DFT results

Compound	Symmetry	Case	Method	Remark	Result
zinc orthostannate (Zn2SnO4)	#55	-	r2SCAN meta-GGA	-	calculated minimum direct band gap 1.668 eV
SiGe3O8	Immm	+3% biaxial strain in the (001) plane, other dimensions held	rigid-ion Morse (force field)	-	energy difference ΔE with respect to the unstrained lattice 35.22 meV/atom; avg. in-plane stress (+ = tension) 19.06 GPa
SnCdSe2	P4/mmm	+1.2% uniaxial strain along [001]	r2SCAN meta-GGA	doubtful	mean magnitude of the group velocity on the Fermi surface 7.028 10⁵ m/s
Pb6ZnS7	#166	-	DFT (PBEsol)	-	E_form -0.5 eV atom⁻¹
tribarium tungstate (Ba3WO6)	#148	-	r2SCAN meta-GGA	-	volume per atom 19 Å3/atom
WS3	Pm-3m	+4.5% biaxial strain in the (001) plane	DFT-LDA	-	avg. in-plane stress (+ = tension) 9.102 GPa
In2AuSb3	#164	-	DFT (PBE)	-	N(E) within ~0.2 eV of EF 0.561 states/eV per atom
HgPBr	#8	under biaxial strain of -0.75% in the (001) plane	PBE+D3(BJ)	-	unit-cell edge length a 7.568 Å; unit-cell edge length b 4.349 Å; c 5.741 Å; volumetric mass density 6.115 g cm⁻³; ⟨dNN⟩ 2.382 Å; minimum first-shell distance around Hg 2.528 Å
InGa2N3	#156	-	DFT-LDA	-	calculated minimum direct band gap 0.436 eV
BAl7N8	#156	-	DFT (PBE)	-	electron effective mass 0.36 m0
nickel disilicide (NiSi2)	#225	under biaxial strain of -1.5% in the (001) plane	DFT (PBE)	-	N(E) within ~0.2 eV of EF 0.299 states/eV per atom; mean magnitude of the group velocity on the Fermi surface 6.772 10⁵ m/s; energy difference ΔE with respect to the unstrained lattice 2.417 meV/atom; avg. in-plane stress (+ = tension) -2.077 GPa
Hg3S2Te	#156	in the unit cell of Cd3S2Te	Stillinger-Weber (force field)	-	stiffness matrix element C44 17.69 GPa; νH 0.357; polycrystalline P-wave velocity 3.154 km s⁻¹; S-wave velocity of the polycrystalline material 1.487 km s⁻¹; Debye temperature from elastic wave velocities 164.8 K